Task: estimate the SevenNet-0+D3(BJ) (machine-learned potential) result for zinc germanium nitride in R3m.
Answer: bulk modulus 163 GPa

Q: What does PET-OMat-S (machine-learned potential) give for Ge3Si3N8 in Pm (biaxial ε_∥ = -0.75%, (100) plane)?
A: The energy relative to the unstrained cell is 1.553 meV/atom and the mean in-plane stress, positive in tension is -2.858 GPa.

Task: estimate the PBEsol result for CdHgSe2 in P4/mmm (P4/mmm starting geometry).
Answer: density of states within about 0.2 eV of the Fermi level 0.331 states/eV per atom and mean Fermi velocity 6.036 10⁵ m/s

Task: estimate the LDA (VWN) result for Ta2AsP in P-6m2 (+1% uniaxial strain along [11-20]).
Answer: density of states within about 0.2 eV of the Fermi level 0.166 states/eV per atom

Q: What does PBEsol give for barium chloride in Pnma (biaxial ε_∥ = -2.25%, (100) plane)?
A: The static dielectric constant is 10.
Experiment gives unstrained BaCl2 (Pnma) a static permittivity of 11.4 (293 K, anhydrous).

Q: What does LDA give for L12 ScIn3?
A: The density of states within about 0.2 eV of the Fermi level is 0.485 states/eV per atom and the mean Fermi velocity is 5.811 10⁵ m/s.

Q: What does rev-vdW-DF2 give for WSeTe in P-6m2?
A: The volume is 24 Å³/atom.

Q: What does PBE give for Cd3Se2Te in P3m1 (+2.4% shear strain between [1-100] and [11-20])?
A: The energy relative to the unstrained cell is 0.913 meV/atom and the shear stress is 0.377 GPa.